A Ga atom (bonded to 4 O; 2.62 Å from the defect) at interstitial H (charge -1; as a hydroxyl; nearest metals Zn at 2.3 Å, Zn at 2.4 Å, Ga at 2.6 Å, Ga at 2.6 Å and Ga at 2.9 Å) in amorphous Ga-Zn-O with Ga:Zn = 1:2 was studied in r2SCAN meta-GGA (remark: such values missed their lab check; a learned potential made the glass; metals trap two of the electrons, and in HSE06 such forms are almost never as stable as charge +1), where its ⁷¹Ga quadrupolar coupling constant C_Q equals -10.1 MHz and its EFG asymmetry parameter η equals 0.86.
An O atom (bonded to 2 In and 1 Zn at 1.87 to 2.14 Å) in amorphous InGaZnO4 with a low mass density of 5.53 g cm⁻³ (defect-free, quenched sample 5) was studied in r2SCAN with semicore states (remark: such values missed their lab check; a learned potential made the glass), where its ¹⁷O NMR quadrupolar coupling parameter C_Q equals 3.46 MHz.
Within r2SCAN + Landauer transport, Mo at the Σ7 (21-30)[0001] symmetric tilt grain boundary in hcp Ru (substituting for Ru, 3.28 solute atoms per nm²) (remark: this method missed its lab check on pure metals' clean boundaries; may not be converged) is found to have a RA_doped − RA_clean of 0.104 fΩ m², a resistance–area product (RA) of 0.680 fΩ m², a mean probability of electron backscattering at the interface of 49.9 % and a ballistic Landauer conductance per unit area of 0.7340 ×10¹⁵ S/m².
single Mg atom on freestanding monolayer h-BN with one B vacancy (at the transition state for passing through) was studied in r2SCAN+rVV10, where its normal distance to the central plane of the 2D layer equals 0.00 Å, its electrons lost by Mg according to Bader charge analysis equals 1.68 e, its Hirshfeld spin population of Mg, N↑ − N↓ equals 0.04 μB, its total spin moment M_tot equals 1 μB, its nearest-neighbor Mg–N distance equals 1.84 Å and its sheet distortion energy (E_dist) equals 0.91 eV.